When the strontium calcium hydride SrCaH₄ [No. 62] is calculated with the RPA on a reaction (on r²SCAN's orbitals), the reaction energy for H₂ release in the random phase approximation is 1.90 eV per molecule. We ran the RPA on a reaction (on r²SCAN's orbitals) on LiMgH3 [R3c] and found that its reaction energy for H₂ release in the random phase approximation is 0.81 eV per molecule.